Q: What does DFT (PBEsol) give for the (110) face of L10 FeNi (3.5 Å thick film)?
A: The magnetic moment is 1.78 μ_B/atom.

Task: estimate the vdW-DF3-opt1 result for a Cu(Ag) center in Y5Rh2Ag [Fmmm] (on 1 of 4 sublattice sites).
Answer: density of states within about 0.4 eV of the Fermi energy 0.934 states/eV per atom

Task: estimate the r2SCAN+D4 result for a neutral Be vacancy (site 2 of 2) in BeZnSe2 [Cm] (32-atom cell) (remark: doubtful: the moment doesn't fit the electron count, so bands are partly filled on this k-mesh).
Answer: total spin moment per cell 1.185 Bohr magnetons and maximum site-projected spin moment 0.223 Bohr magnetons

Task: estimate the r2SCAN+rVV10 result for a V(La)^{×} center in LaBiO2Te [I4mm] (25-atom supercell) (remark: doubtful: the cell, or its vacuum, may be too small for this result).
Answer: maximum site-projected spin moment 0.336 Bohr magnetons

Q: What does MS-PBEl give for a Ba(Na) center in NaLaOsH6 [F-43m] (on 1 of 8 sublattice sites) (remark: doubtful: it includes the strain energy of another functional's geometry)?
A: The ΔE_sub is 1.05 eV.

Q: What does SevenNet-0 (machine-learned potential) give for Ga2AlAs2P [F222]?
A: The heat of formation is 0.01 eV atom⁻¹.

Q: What does DFT (r2SCAN) give for the (001) face of Cu2ZrTe3 [C2/m] (14.3 Å thick film)?
A: The work function is 4.24 eV.

Q: What does DFT (PBEsol) give for a Cu(Zn) center in BeZnS2 [Pna2_1] (on 1 of 8 sublattice sites)?
A: The ΔE_sub is 1.84 eV.

Q: What does MACE-MPA-0 (machine-learned potential) give for Ru4Si3Ge [R3]?
A: The mean atomic volume is 13.6 Å^3/atom.

Q: What does HLE16 give for the (001) face of strontium zirconium trioxide [C2/c] (8.3 Å thick film)?
A: The E_vac − E_VBM is 7.12 eV.

Task: estimate the DFT (LDA) result for a sheet of WReSeS3.
Answer: density of states within about 0.4 eV of the Fermi energy 0.421 states/eV per atom

Task: estimate the hybrid DFT (HSE06) result for Sr2InAuN2 [P4mm] (remark: doubtful: it includes the strain energy of another functional's geometry).
Answer: formation energy referenced to the P4/nmm phases of SrInN and SrAuN -38.15 meV per atom